Computed values

Compound & Space group & Case & Theory & Remark & Result \\
\hline
2 H added to a regular C-C bond near the interface of SiO2 on polar-face 4H-SiC (model 4) & - & 1.1 Å inside 4H-SiC from interface 1, SiO2/4H-SiC on the (0001) Si face & DFT-HSE06 & one site in one model; one charge is only metastable; this method missed its lab check & +1/0 CTL referenced to the 4H-SiC VBM -0.09 eV; 0/-1 CTL referenced to the 4H-SiC VBM 4.60 eV \\
ZB GaAs & - & carbon-vacancy pair (C_As–v_As), total magnetic moment 0 μB for q = 0 and 1 μB for q = -1, metastable configuration at q = 0 & HISS & one charge is never the lowest (negative U); from an extrapolated curve; such barriers missed their lab check, and real ones can be far lower & classical barrier to hole trapping by the defect in charge state -1, from configuration-coordinate curves 1.82 eV \\
gaseous Zn(dmp)2 & - & name: bis(3-dimethylaminopropyl)zinc & G0W0@ωB97X-D3(BJ)//ωB97X-D3(BJ) & not checked against measurements & binding energy of occupied level 26, counted from the highest, with levels of like energy grouped 21.7 eV; binding energy of occupied level 27, counted from the highest, with levels of like energy grouped 23.1 eV; binding energy of occupied level 28, counted from the highest, with levels of like energy grouped 24.1 eV; binding energy of occupied level 29, counted from the highest, with levels of like energy grouped 28.8 eV \\
reaction Ni(tmeda)Cl2* + Al(CH3)2* → Ni(tmeda)Cl* + Al(CH3)2Cl* on Ni(111) & - & tmeda: tetramethylethylenediamine & harmonic transition-state theory on rev-vdW-DF2 & this method missed its lab check on barriers; a bond is so stretched that an adsorbate may be little more than its pieces; a pose with a barely broken bond is lower; the path may rise further; only an estimate, as no saddle converged & log10(k_rev/s⁻¹) at 300 °C, per site at unit coverages 5.0 \\
wurtzite GaN & - & substitutional sodium on the gallium site, charge -1, Cs but nearly C3v symmetry, atom: the defect's Na, with 4 N as neighbours & DFT-r2SCAN & a nearby empty level may soften the modes too much & on-site IFC along the stiffest principal axis (rest of the lattice fixed) 8.64 eV/Å²; on-site force constant along the intermediate principal axis (all other atoms fixed) 7.99 eV/Å²; self-force constant along the softest principal axis with the rest of the lattice frozen 7.21 eV/Å² \\
GeS2 in the amorphous state & - & reaction Ge-S + HCl → Ge-Cl + H-S of one molecule with one Ge-S bond, one scissile bond of 2.35 Å selected for a low-lying transition state, with 2 S around the target Ge and 2 Ge around the leaving S, whose other bond is at 83° to it & r2SCAN on r2SCAN+rVV10 geometries & barely checked against measurements; a learned potential made the glass; probably about 0.2 eV too low, to judge by coupled cluster on molecules; the attacked bond doesn't fully break & reaction barrier measured from the free molecule and the empty glass 0.16 eV \\
monoclinic HfO2 & P2_1/c & calcium-tungsten pair (Ca_Hf–W_Hf), charge -2, spin 1, about C1 symmetry, nucleus: Hf with 7 O at 1.97 to 2.30 Å, 3.39 Å from the atom with the most spin & DD-PBE0 on HSE06 geometries & - & N↑ − N↓ in the atom's Voronoi cell 0.015 electrons \\
α-cristobalite SiO2(101) with 4.9 single silanols per nm² & - & band of the antisymmetric Hf-Cl stretch of Cl bonded to Hf (one mode per cell) at the reacting site after the step Sn-O-H* + HfCl4 → Sn-O-HfCl3* + HCl (earlier: SnCl4 binds at O-H and loses Cl as HCl, then H2O replaces the grafted group's Cl with OH, releasing HCl (three times)), 1.6 nm² cell & r2SCAN+rVV10 & the product may have lower forms & bond length averaged over the stretching bonds 2.387 Å; Cartesian IFC between the bonded atoms in the bond direction 10.6 eV/Å² \\
amorphous InGaZnO4 with 6.9 OH per nm² & - & band of the Ga-O stretch of O bonded to Ga and Ti (mixed with the Ti-O stretch of OH bonded to Ga and Ti; Ti-Cl stretch of Cl bonded to Ti; one mode per cell) at the reacting site after the step O-H* + TiCl4 → O-TiCl3* + HCl, 1.2 nm² cell & DFT-PBEsol & not checked against measurements; one small patch, and a learned potential made the glass; the product may have lower forms & out-of-plane IR intensity per cell 3.3 km/mol \\
TS1 for OH⁻-induced cleavage of the Si-Si bond of the Si cluster model SiH2(SiH3)-SiH3 in water & - & 2 further explicit waters, etchant at 1 mol/L, associative path; at this point: Si-O forms & ωB97M-V/SMD//B3LYP-D4 & - & Si-Si Wiberg bond order (bond to the leaving group) 0.99; IAO partial charge of the central Si 0.30 e; intrinsic atomic orbital (IAO) charge of the departing silicon 0.38 e; WBI of the forming Si–O bond 0.17 \\
amorphous mixed oxide of indium, gallium and zinc in the atomic proportions 5:1:3 & - & In atom (bonded to 6 O; 3.84 Å from the defect) at an O vacancy with one H 3.8 Å away (charge -1; as H on metal; the missing O was bonded to 1 Ga and 2 Zn; the metals nearest to the vacant site are In at 1.6 Å, In at 1.8 Å, Zn at 1.9 Å, Zn at 3.5 Å and In at 3.6 Å) & DFT-r2SCAN & not checked against measurements; a learned potential made the glass; it may ionize in a larger cell; metals trap two of the electrons, and in HSE06 such forms are almost never as stable as charge +1; without the cell's charged background, about 0.2 eV higher per unit of positive charge; with the core hole its sign may differ & initial-state contribution to the In 1s binding energy shift from the average over In atoms in the defect-free film -0.04 eV; initial-state In 1s core-level binding energy shift relative to the same atom in the defect-free structure 0.04 eV \\
(112) slab of tetragonal WSi2 with one Rh atom substituted at the W site 3.1 Å below its Si-terminated surface & - & - & r2SCAN+rVV10 on rescaled rev-vdW-DF2 geometries & the same calculation in rev-vdW-DF2 missed its lab check on pure metals & substitution energy of Rh for W relative to bulk Rh and bulk W -0.20 eV; segregation energy relative to the equivalent site 5.1 Å below the surface (negative if this site is favored) -0.34 eV \\
gaseous WO2(CH3C(O)O)Cl & - & - & ωB97X-D3(BJ) & - & electric dipole magnitude 5.79 D \\
the gas-phase dissociative electron attachment e⁻ + MoO2Cl2(thf) → MoOCl2(thf)⁻ (as loosely held pieces) + O & - & thf: tetrahydrofuran & PBE0-D3(BJ)//ωB97X-D3(BJ) & not checked against measurements & E_th (thermochemical, 0 K) 4.10 eV \\
bulk GaF3 & R-3c & etch reaction GaF3(s) + 3 HBr(g) → GaBr3(g) + 3 HF(g) & r2SCAN+rVV10 & - & overall reaction energy per atom removed 1.36 eV \\
In on Si's site near the interface of pseudomorphic Si0.75Ge0.25 on Si(001) & - & 3.4 Å deep in Si, measured from interface 1 & HISS & one site in one model; one charge is only metastable; the same calculation in HSE06 missed its lab check & 0/-1 trap level above the Si0.75Ge0.25 valence band edge -0.08 eV \\
BCl3 on clean α-Al2O3(1-102) & - & non-dissociative adsorption, θ = 0.82 nm⁻² & HSE06-D3//r2SCAN+rVV10 & not checked against measurements & E_ad (negative values indicate attraction to the surface) -2.90 eV \\
monoclinic ZrO2 & - & carbon-yttrium pair (C_O–Y_Zr), charge +2, spin 1/2, on the O site with 3 Zr at a mean 2.09 Å, about C1 symmetry, nucleus: Zr with 6 O at 2.07 to 2.24 Å and 1 C at 2.31 Å, 2.31 Å from the atom with the most spin & r2SCAN on HSE06 geometries & the isotropic part lacks core polarization; in a test radical the isotropic part was over 25% off the all-electron value & anisotropic component (A∥ − A_iso)/2 of the ⁹¹Zr hyperfine tensor -11.9 MHz \\
O vacancy occupied by a single H atom in amorphous In-Hf-Zn-O (In:Hf:Zn = 3:1:2) & - & site mean & HISS + transition-state theory with r2SCAN prefactors & a learned potential made the glass; not checked against measurements & common logarithm of the jump frequency in s⁻¹, lowest-barrier step from H on a metal to a hydroxyl group, charge +1, 100 °C -7.3; common logarithm of the jump frequency in s⁻¹, lowest-barrier step from H on a metal to a hydroxyl group, charge +1, 250 °C -1.4; common logarithm of the jump frequency in s⁻¹, lowest-barrier step from H on a metal to a hydroxyl group, charge +1, 400 °C 1.9 \\
β-ZrF4 (-111) surface & - & reaction Zr* + 4 F* + 2 SiH4(g) → Zr vacancy + ZrH2F2(g) + 2 SiH3F(g) at a top Zr atom (originally bonded to 6 F), cell area 1.80 nm² & HSE06-D3(BJ)//r2SCAN+rVV10 & r2SCAN+rVV10 missed its lab check on which materials etch & overall reaction energy per atom removed 4.67 eV \\
NH3-aided breaking of the Si-Si bond by H2O under aqueous conditions in silicon modeled as the cluster SiHF2-SiH3 & - & associative pathway, 3 additional explicit waters, etchant concentration 1 mol/L & PBE0-D3(BJ)/SMD//B3LYP-D4 & this method missed its lab check; the change with temperature is unreliable & log10 of the Eyring rate constant per bond (s⁻¹) at 80 °C and 1 M etchant 5.0 \\
beryllium-doped AlSb (F-43m) with a dopant concentration of 5.4×10²⁰ atoms/cm³ (3.12% of the aluminum replaced) & - & neutral dopant repeated periodically, cell clamped at the dopant-free r2SCAN+rVV10 lattice, SO coupling ignored & DFT-r2SCAN & not checked against measurements & doped-to-undoped band velocity ratio at the Fermi surface, corrected for supercell band folding 1; spectral weight of the band crossing E_F after unfolding 98 %; projection of the band onto Be atoms at the Fermi surface 0.8 %; site-projected band weight at the Fermi surface (replaced atom, before doping) 0.4 % \\
amorphous mixed oxide of indium, gallium and zinc in the atomic proportions 2:1:2 & - & O atom (bonded to 1 In and 3 Zn; 3.33 Å from the defect) at an O vacancy (charge 0; the missing O was bonded to 2 Ga and 1 Zn; nearest metals Ga at 1.3 Å, Zn at 1.9 Å, Ga at 2.7 Å, Zn at 2.8 Å and In at 3.4 Å) & HSE06 on r2SCAN geometries & such values missed their lab check; a learned potential made the glass; includes a lasting rearrangement of the glass & ¹⁷O quadrupolar coupling constant C_Q 2.10 MHz \\
aqueous reaction in which the HO2⁻ anion oxidizes the gallium–arsenic bond of the GaAs model cluster Ga(OH)2(H2O)-AsH2 & - & 3 more waters included explicitly, 1 mol dm⁻³ etchant, oxidation proceeds stepwise & LC-ωPBE-D3(BJ)/SMD//B3LYP-D4 & this method missed its lab check; includes the metal's uptake of water; the metal may hold too few waters & G_rel of the reactant complex (RC) at 25 °C, with the infinitely separated reactants set to zero -44.5 kJ/mol; relative Gibbs free energy of TS1 vs. separated reactants (As–O formation with O–O cleavage, 25 °C) 76.2 kJ/mol; relative Gibbs energy of TS2 (hydrogen transfer, 25 °C, separated reactants as zero) -242.1 kJ/mol; relative Gibbs free energy of intermediate 2 vs. separated reactants, target bond still intact, no new ligand other than water on the metal after oxidant cleavage, at 25 °C -302.3 kJ/mol; G(TS3, Ga-O forming) − G(separated reactants) at 25 °C -270.8 kJ/mol \\
diamond cubic Si & Fd-3m & gold-tellurium pair (Au_Si–Te_Si), charge -1, atom: Au with 3 Si at 2.34 Å and 1 Te at 2.71 Å, part of the defect & r2SCAN ΔSCF & such values missed their lab check, which had only other elements; the reference defect: the ground state's spin is unsure; one k-point can split like atoms by about 0.3 eV; the frozen core may make Au's shifts too large & Au 4f BE shift due to initial-state effects, relative to the Au-on-Si defect at q = -1 -0.92 eV \\
amorphous Ga-Zn oxide (Ga:Zn = 1:5) & - & O atom (bonded to 3 Zn at 1.85 to 1.88 Å), defect-free, quenched sample 3 & HSE06 on r2SCAN geometries & such values missed their lab check; a learned potential made the glass & ¹⁷O quadrupolar coupling constant C_Q 5.00 MHz \\
B4 ZnO & - & substitutional lead on the zinc site, defect conc. 1E20/cm³, charge 0 & r2SCAN + T-matrix and Boltzmann transport & this method missed its lab check & average inverse relaxation time for phonon-defect scattering at 1.5 THz (mass term only) 13 ns⁻¹; average inverse relaxation time for phonon-defect scattering at 2 THz (mass term only) 100 ns⁻¹; average inverse relaxation time for phonon-defect scattering at 3 THz (mass term only) 29 ns⁻¹; average inverse relaxation time for phonon-defect scattering at 4 THz (mass term only) 27 ns⁻¹ \\
the reaction AlCl3* → AlCl2* + Cl* on Al/Ni-terminated NiAl(110) precovered with 8.5 CO per nm² & - & 0.94 nm² cell & harmonic transition-state theory on rev-vdW-DF2 & this method missed its lab check on clean surfaces' barriers; the barrier may be too high, as the path starts above the reactants' lowest state; the saddle has no imaginary mode on a rigid slab; any barrier to entering the layer is left out; may be too fast, as any rise to the separated fragments isn't counted & log10(reaction probability per collision from the gas) at 300 °C, site blocking by the layer ignored -4.0 \\
reaction NiCp(NO)* + H* → Ni(NO)* + CpH* on Si-terminated NiSi2(111) precovered with 7.8 H per nm² & - & A = 1.15 nm² & harmonic transition-state theory on r2SCAN+rVV10//rev-vdW-DF2 & the same calculation in rev-vdW-DF2 missed its lab check on clean surfaces' barriers; the layer rearranges into a higher form than its reference, and a lower one may exist; the surface itself rearranges; DFT didn't follow the whole path; may be too fast, as any rise to the separated fragments isn't counted & log10 of the site-normalized forward rate constant in s⁻¹ at unit coverages, 200 °C 0.9; log10 of the site-normalized forward rate constant in s⁻¹ at unit coverages, 300 °C 3.0; log10 of the site-normalized forward rate constant in s⁻¹ at unit coverages, 400 °C 4.4 \\
bixbyite In2O3 & Ia-3 & Ga on In's site next to Mo on In's site, charge +1, spin 1, on the In site with 6 O at a mean 2.18 Å and the In site with 6 O at a mean 2.19 Å, about C1 symmetry, nucleus: In with 6 O at 2.16 to 2.27 Å, 3.38 Å from the atom with the most spin & DD-PBE0 on HSE06 geometries & the isotropic part lacks core polarization & isotropic hyperfine coupling constant a_iso for ¹¹⁵In 114 MHz; ¹¹⁵In dipolar hyperfine coupling T (A∥ = A_iso + 2T) 1.69 MHz \\
amorphous indium-zinc oxide (1:1 In:Zn) & - & O atom (of a hydroxyl; neighbours Zn at 2.18 Å (which has 5 O), In at 2.24 Å (5 O), In at 2.25 Å (5 O); H at 0.986 Å; 0.99 Å from the defect) at interstitial H (charge +1; as a hydroxyl; nearest metals Zn at 2.3 Å, Zn at 2.3 Å, Zn at 2.6 Å, In at 2.6 Å and In at 2.8 Å), 1 eV broadening, energies calibrated against the measured ZnO peak & LAK with a full core hole on r2SCAN geometries & such values missed their lab check; a learned potential made the glass & oxygen K-edge XAS onset (0.25 Mb cross-section threshold) 532.96 eV; centroid energy of the O K-edge absorption spectrum between 528 and 548 eV 539.43 eV; photon energy hν of the single maximum in the O K-edge photoabsorption cross-section 538.7 eV \\
Ta_i in amorphous Ru70Ta30 & - & starting positions at the largest voids, after relaxation, mean over sites & RPBE on r2SCAN geometries & not checked against measurements; a learned potential made the glass; other atoms move most in some hops & solution energy at the transition state of the lowest-barrier hop (bulk Ta reference) 1.46 eV \\